Calculated properties

With r2SCAN + spin-orbit coupling, we obtain for p-type conduction in calcium hafnate in R-3c a (PF/τ)_max (300 K) of 12 ×10¹⁰ W/(m K² s), a (PF/τ)_max (600 K) of 33 ×10¹⁰ W/(m K² s) and a (PF/τ)_max (900 K) of 47 ×10¹⁰ W/(m K² s). With DFT (r2SCAN), we obtain for Ba3Ho2Cu2PtO10 in C2/m (at T = 600 K) a frequency below which phonons contribute 50% of κ_L of 48 cm-1 and a frequency below which phonons contribute 90% of κ_L of 193 cm-1. With HSE06 + spin-orbit coupling, we obtain for holes in BaYAgS3 in Cmcm a Seebeck coefficient at 600 K and a carrier concentration of 1e+18 cm⁻³ of 627 uV/K, a Seebeck coefficient at 600 K and a carrier concentration of 1e+19 cm⁻³ of 430 uV/K, a Seebeck coefficient at 600 K and a carrier concentration of 1e+20 cm⁻³ of 248 uV/K and a Seebeck coefficient at 600 K and a carrier concentration of 1e+21 cm⁻³ of 107 uV/K. With DFT (r2SCAN), we obtain for Y4C7 in P21/c (remark: without LO-TO splitting) a highest optical phonon frequency at Γ of 1798 cm-1. Calculations on TlPrTe2 in R-3m (at T = 300 K) with r2SCAN+rVV10 yield a third-order force as a percentage of the second-order force for classical thermal displacements of 23, a percent of heat-carrying phonon scattering due to four-phonon processes of 17 and a 100 × κ_C/(κ_P + κ_C) of 6. With DFT (r2SCAN), we obtain for Ag2HgGeS4 in I-42m (remark: signs depend on the cell's orientation) a piezo constant e14 of -0.40 C/m2 and a piezo constant e36 of -0.17 C/m2. With r2SCAN+U, we obtain for BaMn(AsO4)2 in C2/m an ω_max of 936 cm-1, a highest Γ-point LO phonon wavenumber of 917 cm-1, an average phonon wavenumber of 401 cm-1, a Debye temperature θ_D from the average phonon frequency of 769 K, a maximum phonon gap of 109 cm-1 and a phonon zero-point energy E_ZP of 74.5 meV atom⁻¹. With DFT (r2SCAN), we obtain for Cu9SbAs2S12 in I-42m a N(E_F) with SOC of 0.06 per eV per atom. With DFT (r2SCAN), we obtain for Ca3MnN3 in Cmcm (at T = 300 K) a median free path ℓ of the phonons that carry heat of 26 nm, a median phonon group velocity (heat-carrying modes) of 3.6 km s⁻¹ and a median τ_ph (heat carriers) of 6.3 ps. Calculations on electrons in Mg2InVN4 in Pmn21 with HSE06 + spin-orbit coupling yield a Seebeck coefficient at 300 K and a carrier concentration of 1e+18 cm⁻³ of -701 uV/K, a Seebeck coefficient at 300 K and a carrier concentration of 1e+19 cm⁻³ of -503 uV/K, a Seebeck coefficient at 300 K and a carrier concentration of 1e+20 cm⁻³ of -307 uV/K and a Seebeck coefficient at 300 K and a carrier concentration of 1e+21 cm⁻³ of -126 uV/K. With r2SCAN + spin-orbit coupling, we obtain for 3R-tungsten disulfide in R3m (remark: The undoped crystal's own electrons and holes change the coefficient by 10 μV/K or more up to 10¹⁸ per cm³ at 900 K, and the second set's often at heavier doping and lower temperature too. Those values hang on the gap, and on giving electrons and holes the same relaxation time. r2SCAN usually makes a gap too narrow. HSE06 gives these bands a gap of 1.45 eV) a n_i(600 K) of 2.6e+15 per cm³ and a n_i(900 K) of 1.6e+17 per cm³. With DFT (r2SCAN), we obtain for Rb3GaO3 in C2/m a mean vibrational wavenumber of the Rb sublattice of 89 cm-1, a mean vibrational wavenumber of the Ga sublattice of 237 cm-1 and a mean vibrational wavenumber of the O sublattice of 347 cm-1. Calculations on La4O4Se2S in Amm2 with DFT (r2SCAN) yield an average volume per atom of 21 Å^3/atom. Calculations on bridgmanite (magnesium metasilicate) in Pnma (at T = 600 K) with DFT (r2SCAN) yield a frequency below which phonons contribute 50% of κ_L of 134 cm-1 and a frequency below which phonons contribute 90% of κ_L of 502 cm-1. Calculations on DyRhIn5 in P4/mmm with DFT (r2SCAN) yield a TCR at 300 K of 0.35 % per K, an electrical resistivity at 77 K of 2.8 μΩ-cm, a ρ_wire (8 nm, 300 K, best of three axes) of 29 μΩ-cm, a current-weighted carrier mean free path ℓ (300 K) of 13 nm, a τ_Drude (300 K) of 14 fs and a κ_el at 300 K from the Wiedemann–Franz relation of 52 W/m·K. Calculations on chromium titanium aluminum carbide in P63/mmc with DFT (r2SCAN) yield a mean vibrational wavenumber of the Ti sublattice of 319 cm-1, a mean vibrational wavenumber of the Cr sublattice of 265 cm-1, a mean vibrational wavenumber of the Al sublattice of 256 cm-1 and a mean vibrational wavenumber of the C sublattice of 617 cm-1. Calculations on Zn2P2S7 in C2 with DFT (r2SCAN) yield a Froehlich coupling parameter of the electron polaron of 1.39, a conduction-band polaron binding energy of 48 meV, a conduction-band polaron mass of 1.2 m_0, a hole Fröhlich coupling constant of 1.97, an E_b (hole polaron) of 69 meV and a h⁺ polaron eff. mass of 2.6 m_0. Calculations on InAsTe3 in P21/m with r2SCAN+rVV10 yield a shortest As–Te bond length of 2.70 Å and a shortest In–Te bond length of 2.94 Å. Calculations on Ba3EuRu2O9 in P63/mmc (at 300 K) with DFT (r2SCAN) yield a lattice thermal conductivity of 1.1 W/m·K, a lattice thermal conductivity without isotope scattering of 1.2 W/m·K, a lattice contribution to the thermal conductivity with 100 nm grains of 1.1 W/m·K, a lattice component of thermal diffusivity of 0.50 mm²/s, a heat capacity at constant volume (C_v) of 2.31 MJ/(m³ K) and a heat-capacity-weighted anharmonic linewidth (% of frequency) of 4.2. Calculations on ordered PbZr0.6Ti0.4O3 in Cmm2 with DFT (r2SCAN) (remark: signs depend on the cell's orientation) yield a SHG tensor component d31 of 10.7 pm/V, a SHG tensor component d32 of 10.3 pm/V and a SHG tensor component d33 of 0.00 pm/V. Calculations on Pt2Sc2O7 in Fd-3m with DFT (r2SCAN) yield an effective longitudinal optical phonon frequency of 51 meV. Calculations on Cu2MgSnTe4 in P-42m (at T = 300 K) with r2SCAN+rVV10 yield a frequency below which phonons contribute 50% of κ_L of 33 cm-1 and a frequency below which phonons contribute 90% of κ_L of 66 cm-1. With DFT (r2SCAN), we obtain for Cu2MgSiSe4 in I-42m an ordinary index of refraction n_o (E ⊥ c) of 2.636 and a refractive index n_c (E ∥ c) of 2.771. Calculations on LiMnBO3 in P-6 (at 300 K) with r2SCAN+U yield a frequency below which phonons contribute 50% of κ_L of 75 cm-1 and a frequency below which phonons contribute 90% of κ_L of 205 cm-1.